Calculated properties

1. gaseous Al(acac)Cl2, 10 Pa in 100 Pa of N2, acac: acetylacetonate: unimolecular rate theory on ωB97M(2)//PBE0-D3(BJ) (remark: the same calculation in ωB97M-V missed its lab check on main-group rates; faster routes may be missing) lg(k_upper / s⁻¹) at 100 °C, one-step unimolecular decomposition, sum over channels -28.2
2. gaseous RuCl3, partial pressure 10 Pa in 100 Pa of N2: unimolecular rate theory on CCSD(T)//PBE0-D3(BJ) (remark: the same calculation in ωB97M-V missed its lab check on main-group rates; the program warned about an electronic state; spin-orbit coupling is treated only roughly) lg(k_upper / s⁻¹) at 100 °C, one-step unimolecular decomposition, sum over channels -18.3, lg(k_upper / s⁻¹) at 200 °C, one-step unimolecular decomposition, sum over channels -12.0, lg(k_upper / s⁻¹) at 300 °C, one-step unimolecular decomposition, sum over channels -8.0, lg(k_upper / s⁻¹) at 400 °C, one-step unimolecular decomposition, sum over channels -5.2, T at which k_uni,max = 0.01 s⁻¹ (upper bound, all one-step unimolecular decomposition channels) 575 °C